Task: estimate the r2SCAN result for intermetallic VW2Mo2 (R-3m).
Answer: states at the Fermi level 0.44 per eV per atom

Task: estimate the r2SCAN+rVV10 result for KLiPtBr6 (P312).
Answer: mean Bader basin volume (K) 22.3 Å³, mean Bader basin volume (Li) 3.7 Å³, mean Bader basin volume (Pt) 16.1 Å³ and mean Bader basin volume (Br) 37.3 Å³

Task: estimate the r2SCAN+rVV10 result for C14H16Cl2N2O6 (P-1).
Answer: distance to the next valence band 0.48 eV

Task: estimate the r2SCAN result for intermetallic CeNiZn (P-62m).
Answer: states at the Fermi level 1.06 per eV per atom